[r²SCAN+rVV10] EtI adsorbed on TiN(111), with a full layer of O in the places of the next N, and H on one O in three, molecular adsorption, coverage 1.08 nm⁻² (remark: an idealized termination): min. d(H···I), H-bond with surface O-H as the donor = 2.51 Å, largest I-C bond length change upon adsorption = 0.011 Å, largest C-H bond length change upon adsorption = 0.002 Å, largest change in carbon-carbon bond length on adsorption = -0.001 Å
[LAK] hcp Zn (P63/mmc) (remark: not checked against measurements): (ρ₀λ)_a, constant mean free path = 10.9 ×10⁻¹⁶ Ω m², product of bulk resistivity and electron mean free path for current along c, with constant mean free path = 8.11 ×10⁻¹⁶ Ω m², (ρ₀λ)_avg, average over transport directions, constant mean free path = 9.80 ×10⁻¹⁶ Ω m²
[binary-encounter-Bethe (BEB) theory on Hartree-Fock orbitals with an ωB97M-V threshold] gaseous MnO(OH), name: hydroxooxomanganese (remark: not checked against measurements; its ionization threshold is unsure; Hartree-Fock's electronic state may differ from DFT's; spin-contaminated): maximum total ionisation cross section by electron impact = 6.22 Å², electron impact energy at maximum σ_ion = 102 eV
[r²SCAN+rVV10] Na/GaS monolayer with one upper-face S monovacancy (one Na atom, no substrate), adsorbed state for incidence from below (remark: this method missed its lab check): height above the mid-plane of the sheet = -4.19 Å
[r²SCAN with semicore states] amorphous In-Ga-Zn oxide (In:Ga:Zn = 2:2:1), Zn atom (bonded to 4 O at 1.91 to 1.96 Å), defect-free, quenched sample 6 (remark: such values missed their lab check; a learned potential made the glass; the sign means little, as η is near 1): C_Q(⁶⁷Zn) = 6.1 MHz
[harmonic transition-state theory on optB88-vdW//rev-vdW-DF2] the reaction CH3C(CH2)NC(CH3)NC(CH2)CH2* → CH2C(CH2)NC(CH3)NC(CH2)CH2* + H* on Ni-terminated δ-Ni2Si(100) (axes b < a < c) (remark: the same calculation in rev-vdW-DF2 missed its lab check on barriers): decadic logarithm of the forward rate coefficient in s⁻¹ at 200 °C = 5.2, decadic logarithm of the forward rate coefficient in s⁻¹ at 300 °C = 6.5, decadic logarithm of the forward rate coefficient in s⁻¹ at 400 °C = 7.4, log10 of the reverse reaction rate per site in s⁻¹ at unit coverages and 300 °C = 8.6
[HISS] an interstitial O2 molecule in amorphous InGaZnO4 of low density (5.24 g/cm³) (remark: a learned potential made the glass; not checked against measurements, and a related check on crystals missed): site-to-site standard deviation of the 0/-2 thermodynamic transition level (sites beside voids) = 0.20 eV, site-to-site standard deviation of the 0/-1 thermodynamic transition level (sites beside voids) = 0.26 eV, site-to-site standard deviation of the -1/-2 thermodynamic transition level (sites beside voids) = 0.35 eV
[RPBE//rev-vdW-DF2] *CH₃CH₂C(O)CHCCHC → *CH₃CH₂C(O)CHCCC + *H over Ir(211) (remark: not checked against measurements): ΔE of reaction with adsorbates at infinite separation = 0.02 eV